First-principles data

tetragonal As2Cd in #98, substitutional Au on the Cd site (AuCd), 1/8 substitution by r2SCAN -> lattice constant a 8.030 Å, lattice parameter c 4.701 Å, average bond length at the dopant site (4 nearest neighbors) 2.608 Å, relative change in mean atomic volume -0.965 %
CdClI, substitutional Br on the Cl site (BrCl) in a sheet, 1/12 substitution by HISS -> conduction band minimum below the vacuum level 3.1 eV